When the reaction H* + H* → H2(g) (recombinative desorption) at the two atoms of one dimer (Ge-H and Si-H) on Ge(001)-(2×1):H (surface cell area 2.56 nm²) is calculated with RPBE//r²SCAN+rVV10 (remark: not checked against measurements; other bonds change too; the surface rearranged as it relaxed), the energy change of reaction, final state = separated products is 1.25 eV, the reaction energy to the adsorbed products, before desorption is 1.26 eV and the desorption energy of the gaseous product is -0.01 eV.
When the reaction CCHCHC* → CHCHC* + C* on Mo/Si-terminated tetragonal MoSi2(110) is calculated with r²SCAN+rVV10//rev-vdW-DF2 (remark: not checked against measurements), the reaction energy E_rxn, non-interacting separate adsorbates is -0.02 eV.
When the breakup of surface-bound CH3C(C)CHC(C)CH3 into adsorbed CH3C(C)CH and CH3CC fragments on the (0001) face of ruthenium already carrying 2.0 CN per square nanometer (1.02 nm² surface supercell) is calculated with r²SCAN+rVV10//rev-vdW-DF2 (remark: not checked against measurements), the reaction energy E_rxn, non-interacting separate adsorbates is 0.49 eV.
When the elementary step AlClF* + * → AlF* + Cl* on RuAl(100) with Al termination is calculated with RPBE//rev-vdW-DF2 (remark: this method puts whole depositions too far uphill), the reaction energy E_rxn, non-interacting separate adsorbates is 0.12 eV.
When dissociation of adsorbed N2 into 2 adsorbed N atoms on Al/Ir-terminated IrAl(110) is calculated with r²SCAN+rVV10//rev-vdW-DF2 (remark: not checked against measurements), the reaction energy E_rxn, non-interacting separate adsorbates is 0.63 eV.
We ran optB88-vdW//rev-vdW-DF2 on the H-transfer step from adsorbed CH2CHC(O)CHCC to the Rh(211) surface, CH2CHC(O)CHCC* → CHCHC(O)CHCC* + H* (remark: not checked against measurements) and found that its reaction energy E_rxn, non-interacting separate adsorbates is 0.13 eV.
We ran rev-vdW-DF2//r²SCAN+rVV10 on the reaction O-H* + Mo(NtBu)2(NMe2)2 → O-Mo(NtBu)2(NMe2)* + HNMe2 (Mo(NtBu)2(NMe2)2 = bis(tert-butylimido)bis(dimethylamido)molybdenum) at a full inhibitor layer of acetylacetone (enol) (bound by Hacac + OH* → C5H7O2* + H2O; 3.6 per nm²), less one molecule per cell, on a-Al2O3 (7.2 OH/nm²) (1.11 nm² surface unit cell) (remark: not checked against measurements; one patch of a glass that a learned potential made; the slab has a lower form) and found that its ΔE, separated reactants → adsorbed products is 0.65 eV and its reaction energy including product desorption, relative to the separated reactants is 0.81 eV.
When MoO2I2* + Al* -> MoO2I* + AlI* on Mo (110) is calculated with rev-vdW-DF2 (remark: this method puts whole depositions too far uphill; a bond is so stretched that an adsorbate may be little more than its pieces), the reaction energy E_rxn, non-interacting separate adsorbates is 0.11 eV.
We ran r²SCAN+rVV10 on the reaction RuCp2 → C10H9Ru* + H* (by C-H scission, with further changes of bonds; RuCp2 = bis(cyclopentadienyl)ruthenium) on bare C54-TiSi2(001) (1.57 nm² cell) (remark: not checked against measurements; other bonds change too; the slab has a lower form) and found that its reaction energy from the separated reactants to the adsorbed products, with the surface annealed is -3.12 eV.
When the surface reaction CH2NH_ads → CHNH_ads + H_ads on Al3Sc(111), Al/Sc termination is calculated with r²SCAN+rVV10//rev-vdW-DF2 (remark: not checked against measurements), the reaction energy E_rxn, non-interacting separate adsorbates is 0.15 eV.
When the reaction cyclo[CH(Si)CHCHCHCH]* → (Cp)* + Si* on Si-terminated PtSi(011) (axes b < a < c) is calculated with rev-vdW-DF2 (remark: not checked against measurements), the reaction energy E_rxn, non-interacting separate adsorbates is 0.30 eV.
When the reaction Nb(N(CH3)2)5* + H* → Nb(N(CH3)2)4* + HN(CH3)2* on Si-terminated NbSi2(10-12) is calculated with optB88-vdW//rev-vdW-DF2 (remark: this method puts whole depositions too far uphill), the reaction energy E_rxn, non-interacting separate adsorbates is -1.61 eV.